{"compound": "PbCdSeTe", "space_group": "Pmm2", "method": "PBE+D3(BJ)", "hole effective mass (harmonic mean over directions) [m_e]": 0.519}
{"compound": "TiSnPb2O6", "space_group": "P4mm", "method": "DFT-LDA", "hole effective mass (harmonic mean over directions) [m_e]": 0.631}